We ran ωB97M-V/C-PCM//B3LYP-D4 on the aqueous cleavage of the Si-Si bond of SiH(OSiH3)2-SiH3 (a cluster model of silicon's native oxide) by water (+3 explicit H2O, pure H2O, associative) (remark: this method missed its lab check) and found that its G$_{rel}$ of the reactant complex (RC) at 25 °C, with the infinitely separated reactants set to zero is 33.0 kJ mol⁻¹, its relative Gibbs free energy of TS1 (Si-O bond forming and 2 H transfers, 25 °C, separated reactants set to zero) is 92.6 kJ mol⁻¹, its ΔG for forming the first intermediate, an adduct, from the separate reactants at 25 °C is 85.4 kJ mol⁻¹, its free energy of the Si–Si cleavage transition state TS2 at 25 °C relative to the reactants at infinite separation is 111.2 kJ mol⁻¹, its G$_{rel}$ of intermediate 2 after bond scission and attachment of a new group to the center (25 °C, reference: separated reactants) is 76.9 kJ mol⁻¹ and its G(product complex) − G(separated reactants) at 25 °C is -101.7 kJ mol⁻¹.
When aqueous Si–N bond hydrolysis in the silicon nitride model cluster Si(NHSiH$_{3}$)$_{3}$-NH$_{2}$ with assistance from H$_{2}$PO$_{4}$⁻ (3 additional explicit water molecules, 1 M etchant, associative mechanism) is calculated with r2SCAN-D4/SMD//B3LYP-D4 (remark: this method missed its lab check), the G$_{rel}$ of the reactant complex (RC) at 25 °C, with the infinitely separated reactants set to zero is 8.2 kJ mol⁻¹, the ΔG at 25 °C from the separated reactants to the first transition state (Si–O bond formation with hydrogen transfer) is 33.2 kJ mol⁻¹, the relative Gibbs energy of the intermediate adduct (25 °C, separated reactants taken as zero) is 0.9 kJ mol⁻¹ and the G(product complex) − G(separated reactants) at 25 °C is -60.4 kJ mol⁻¹.
When the Ge–Sn oxidation reaction between HO$_{2}$⁻ and the Ge(OH)$_{3}$–SnH$_{3}$ molecular cluster model of GeSn in aqueous solution (stepwise oxidative pathway, 1 M etchant, 3 added explicit waters) is calculated with LC-ωPBE-D3(BJ)/SMD//B3LYP-D4 (remark: this method missed its lab check), the G$_{rel}$ of the reactant complex (RC) at 25 °C, with the infinitely separated reactants set to zero is 9.2 kJ mol⁻¹, the ΔG of TS1 for Ge-O bond formation at 25 °C with respect to the separate reactants is 21.6 kJ mol⁻¹, the relative Gibbs energy of the intermediate adduct (25 °C, separated reactants taken as zero) is 14.7 kJ mol⁻¹, the Gibbs energy of the second transition state relative to the separated reactants (Sn-O forms, Ge-Sn breaks, O-O breaks and 2 H transfers, 25 °C) is 86.1 kJ/mol and the G(product complex) − G(separated reactants) at 25 °C is -349.9 kJ mol⁻¹.
We ran LC-ωPBE-D3(BJ)/SMD//B3LYP-D4 on the aqueous cleavage of the Ga-N bond of Ga(OH)2(H2O)-NHGa(OH)2(H2O) (a cluster model of GaN) by F⁻ (3 further explicit waters, etchant at 1 mol/L, a path on which the metal first binds the new group) (remark: this method missed its lab check; includes the metal's uptake of water; the metal may hold too few waters; forms with a further bridge, which can be much lower, were left out) and found that its G$_{rel}$ of the reactant complex (RC) at 25 °C, with the infinitely separated reactants set to zero is 6.0 kJ mol⁻¹, its ΔG of TS1 for Ga-F bond formation at 25 °C with respect to the separate reactants is 35.8 kJ mol⁻¹, its Gibbs free energy of the intermediate (bond intact, new non-water ligand on the metal) relative to the separated reactants at 25 °C is -7.0 kJ mol⁻¹, its Gibbs free energy change ΔG on going from the separated reactants to the second TS (Ga–N scission) at 25 °C is 48.9 kJ mol⁻¹ and its G(product complex) − G(separated reactants) at 25 °C is -16.0 kJ mol⁻¹.
We ran LC-ωPBE-D3(BJ)/SMD//B3LYP-D4 on the aqueous cleavage of the Si-N bond of Si(NH2)2F-NHSiH3 (a cluster model of silicon nitride) by OH⁻ (3 further explicit waters, etchant at 1 mol/L, associative path) (remark: this method missed its lab check) and found that its G$_{rel}$ of the reactant complex (RC) at 25 °C, with the infinitely separated reactants set to zero is 33.8 kJ mol⁻¹, its ΔG of TS1 for Si-O bond formation at 25 °C with respect to the separate reactants is 57.3 kJ mol⁻¹, its ΔG for forming the first intermediate, an adduct, from the separate reactants at 25 °C is 0.5 kJ mol⁻¹, its relative free energy of the second transition structure (H transfer) at 25 °C, with the sum of the isolated reactants set to zero is 32.2 kJ mol⁻¹, its Gibbs free energy change from the separated reactants to the second intermediate, an adduct, at 25 °C is 28.8 kJ mol⁻¹ and its Gibbs energy ΔG at 25 °C of transition state 3 (silicon–nitrogen bond cleavage accompanied by hydrogen transfer) referenced to infinitely separated reactants is 31.6 kJ mol⁻¹.
We ran ωB97M-V/SMD//B3LYP-D4 on the aqueous cleavage of the Si-Sn bond of SiF3-SnH3 (a cluster model of SiGeSn) by OH⁻ (3 further explicit waters, etchant at 1 mol/L, associative path) (remark: this method missed its lab check) and found that its G$_{rel}$ of the reactant complex (RC) at 25 °C, with the infinitely separated reactants set to zero is 35.8 kJ mol⁻¹, its ΔG for forming the first intermediate, an adduct, from the separate reactants at 25 °C is -68.1 kJ mol⁻¹, its Gibbs free energy change ΔG on going from the separated reactants to the second TS (Si–Sn scission) at 25 °C is -49.6 kJ mol⁻¹, its G$_{rel}$ of intermediate 2 after bond scission and attachment of a new group to the center (25 °C, reference: separated reactants) is -69.5 kJ mol⁻¹, its relative Gibbs energy of the third transition state (Si-O bond formation, 25 °C, separated reactants = 0) is -66.0 kJ mol⁻¹ and its Gibbs energy at 25 °C of the third reaction intermediate (bond broken, new group bonded to the center) minus that of the separated reactants is -77.9 kJ mol⁻¹.
When the wet chemical oxidation of the Ge-Sn bond in GeSn (cluster model Ge(OH)$_{3}$-SnH$_{3}$) by aqueous H$_{2}$O$_{2}$ (stepwise oxidative pathway, 1 M etchant, 3 added explicit waters) is calculated with ωB97M-V/C-PCM//B3LYP-D4 (remark: this method missed its lab check), the G$_{rel}$ of the reactant complex (RC) at 25 °C, with the infinitely separated reactants set to zero is 17.1 kJ mol⁻¹, the relative Gibbs free energy of TS1 (Ge-O bond forming and 3 H transfers, 25 °C, separated reactants set to zero) is 87.6 kJ mol⁻¹, the relative Gibbs energy of the intermediate adduct (25 °C, separated reactants taken as zero) is 39.9 kJ mol⁻¹ and the G(product complex) − G(separated reactants) at 25 °C is -339.2 kJ mol⁻¹.
We ran LC-ωPBE-D3(BJ)/SMD//B3LYP-D4 on the aqueous etch step in which HF$_{2}$⁻ breaks the Si-N bond of Si(OH)$_{2}$-NH in silicon nitride modeled as the ring cluster Si(OH)$_{2}$NH(SiH$_{2}$NH)$_{2}$ (3 additional explicit water molecules, 1 M etchant, associative mechanism) (remark: this method missed its lab check) and found that its G$_{rel}$ of the reactant complex (RC) at 25 °C, with the infinitely separated reactants set to zero is 18.0 kJ mol⁻¹, its ΔG of TS1 for Si-F bond formation at 25 °C with respect to the separate reactants is 63.5 kJ mol⁻¹, its relative Gibbs energy of the intermediate adduct (25 °C, separated reactants taken as zero) is 6.9 kJ mol⁻¹, its Gibbs free energy change ΔG on going from the separated reactants to the second TS (Si–N scission) at 25 °C is 13.2 kJ mol⁻¹ and its G(product complex) − G(separated reactants) at 25 °C is -30.2 kJ mol⁻¹.
When the reaction of HF with Si(OH)$_{3}$–SnH$_{3}$ (model compound for SiGeSn) that cleaves the Si–Sn linkage in aqueous solution (3 additional explicit water molecules, 1 M etchant, associative mechanism) is calculated with ωB97M-V/SMD//B3LYP-D4 (remark: this method missed its lab check), the G$_{rel}$ of the reactant complex (RC) at 25 °C, with the infinitely separated reactants set to zero is 19.8 kJ mol⁻¹, the ΔG at 25 °C from the separated reactants to the first transition state (Si–F bond formation with hydrogen transfer) is 52.9 kJ mol⁻¹, the ΔG for forming the first intermediate, an adduct, from the separate reactants at 25 °C is 37.3 kJ mol⁻¹, the Gibbs free energy change ΔG on going from the separated reactants to the second TS (Si–Sn scission) at 25 °C is 39.8 kJ mol⁻¹, the G$_{rel}$ of intermediate 2 after bond scission and attachment of a new group to the center (25 °C, reference: separated reactants) is 5.6 kJ mol⁻¹ and the ΔG(separated reactants → H-transfer TS3) at 25 °C is 9.5 kJ mol⁻¹.
When Ge–Ge bond cleavage in the SiGe cluster model GeH(GeH$_{3}$)(SiH$_{3}$)-GeH$_{3}$ by F⁻ in aqueous solution (3 additional explicit water molecules, 1 M etchant, direct pathway without adduct formation) is calculated with PBE0-D3(BJ)/SMD//B3LYP-D4 (remark: this method missed its lab check), the G$_{rel}$ of the reactant complex (RC) at 25 °C, with the infinitely separated reactants set to zero is 33.0 kJ mol⁻¹, the ΔG of the intermediate vs. separated reactants (bond broken, new group bound to the center, 25 °C) is 144.5 kJ mol⁻¹, the free energy of the Ge–O bond-forming/H-transfer transition state TS2 at 25 °C relative to the reactants at infinite separation is 169.7 kJ mol⁻¹ and the G(product complex) − G(separated reactants) at 25 °C is 89.7 kJ mol⁻¹.
When the aqueous cleavage of the Ti-N bond of Ti(NH2)3-NHTi(NH2)3 (a cluster model of a nitrogen-rich nitride of Ti) by HO2⁻ (keeping its O-O bond) (3 further explicit waters, etchant at 1 mol/L, direct path with no adduct) is calculated with LC-ωPBE-D3(BJ)/SMD//B3LYP-D4 (remark: this method missed its lab check; includes the metal's uptake of water; the metal may hold too few waters; forms with a further bridge, which can be much lower, were left out), the G$_{rel}$ of the reactant complex (RC) at 25 °C, with the infinitely separated reactants set to zero is -305.7 kJ mol⁻¹, the Gibbs free energy of the transition state (Ti–O formation, Ti–N cleavage) relative to the separated reactants at 25 °C is -264.9 kJ mol⁻¹ and the G(product complex) − G(separated reactants) at 25 °C is -341.4 kJ mol⁻¹.
When the aqueous Si–O cleavage reaction between NH$_{2}$OH (reacting at its O site) and Si(OSiH$_{3}$)$_{3}$-OH (a molecular model of SiO$_{2}$) (3 additional explicit water molecules, 1 M etchant, associative mechanism) is calculated with r2SCAN-D4/SMD//B3LYP-D4 (remark: this method missed its lab check), the G$_{rel}$ of the reactant complex (RC) at 25 °C, with the infinitely separated reactants set to zero is 15.7 kJ mol⁻¹, the ΔG of TS1 for Si-O bond formation at 25 °C with respect to the separate reactants is 42.8 kJ mol⁻¹, the ΔG for forming the first intermediate, an adduct, from the separate reactants at 25 °C is 27.1 kJ mol⁻¹, the Gibbs free energy change from the separated reactants to the second intermediate, an adduct, at 25 °C is 66.1 kJ mol⁻¹, the free energy of the third transition state (Si-O bond breaking) with respect to the isolated reactants at 25 °C is 74.8 kJ mol⁻¹ and the G(product complex) − G(separated reactants) at 25 °C is 36.6 kJ mol⁻¹.
When the aqueous cleavage of the Al-O bond of [Al(OH)3-OSi(OH)3]⁻ (a cluster model of a silicate of Al) by acid hydrolysis with H3O⁺ (hydrolysis in 1 M etchant with 3 extra explicit solvent waters) is calculated with LC-ωPBE-D3(BJ)/SMD//B3LYP-D4 (remark: this method missed its lab check; includes the metal's uptake of water; the metal may hold too few waters; forms with a further bridge, which can be much lower, were left out), the G$_{rel}$ of the reactant complex (RC) at 25 °C, with the infinitely separated reactants set to zero is -18.7 kJ mol⁻¹, the Gibbs free energy of activation for Al–O bond cleavage at 25 °C relative to the separated reactants is 26.4 kJ mol⁻¹ and the G(product complex) − G(separated reactants) at 25 °C is 4.9 kJ mol⁻¹.
We ran LC-ωPBE-D3(BJ)/SMD//B3LYP-D4 on the aqueous cleavage of the Si-F bond of Si(OSiH3)2(OH)-F (a cluster model of fluorinated SiO2) by water (3 further explicit waters, in pure water, associative path) (remark: this method missed its lab check) and found that its G$_{rel}$ of the reactant complex (RC) at 25 °C, with the infinitely separated reactants set to zero is 12.4 kJ mol⁻¹, its ΔG of TS1 for Si-O bond formation at 25 °C with respect to the separate reactants is 44.9 kJ mol⁻¹, its ΔG for forming the first intermediate, an adduct, from the separate reactants at 25 °C is 32.0 kJ mol⁻¹, its ΔG‡ of TS2 (3 H transfers) measured from the separated reactants at 25 °C is 54.9 kJ mol⁻¹, its Gibbs free energy change from the separated reactants to the second intermediate, an adduct, at 25 °C is 52.1 kJ mol⁻¹ and its ΔG of TS3 vs. separated reactants (Si-F bond breaking, 2 H transfers, 25 °C) is 62.4 kJ mol⁻¹.
We ran r2SCAN-D4/SMD//B3LYP-D4 on the aqueous cleavage of the Si-Si bond of Si(AsH2)(SiH3)(OH)-SiH3 (a cluster model of silicon with arsenic) by HF2⁻ (3 further explicit waters, etchant at 1 mol/L, associative path) (remark: this method missed its lab check) and found that its G$_{rel}$ of the reactant complex (RC) at 25 °C, with the infinitely separated reactants set to zero is 13.9 kJ mol⁻¹, its ΔG of TS1 for Si-F bond formation at 25 °C with respect to the separate reactants is 50.9 kJ mol⁻¹, its ΔG for forming the first intermediate, an adduct, from the separate reactants at 25 °C is 29.6 kJ mol⁻¹, its free energy of the Si–Si cleavage transition state TS2 at 25 °C relative to the reactants at infinite separation is 72.0 kJ mol⁻¹, its G$_{rel}$ of intermediate 2 after bond scission and attachment of a new group to the center (25 °C, reference: separated reactants) is 53.7 kJ mol⁻¹ and its G(product complex) − G(separated reactants) at 25 °C is -84.9 kJ mol⁻¹.
When Si–O bond cleavage in Si(OH)$_{3}$-OSi(OH)F$_{2}$ (a cluster model of SiO$_{2}$) by OH⁻ in aqueous solution (3 additional explicit water molecules, 1 M etchant, associative mechanism) is calculated with ωB97M-V/SMD//B3LYP-D4 (remark: this method missed its lab check), the G$_{rel}$ of the reactant complex (RC) at 25 °C, with the infinitely separated reactants set to zero is -51.2 kJ mol⁻¹, the relative Gibbs free energy of TS1 (Si-O bond forming and 2 H transfers, 25 °C, separated reactants set to zero) is 18.5 kJ mol⁻¹, the relative Gibbs energy of the intermediate adduct (25 °C, separated reactants taken as zero) is -24.2 kJ mol⁻¹, the Gibbs free energy change ΔG on going from the separated reactants to the second TS (Si–O scission) at 25 °C is -3.2 kJ mol⁻¹ and the G(product complex) − G(separated reactants) at 25 °C is -42.2 kJ mol⁻¹.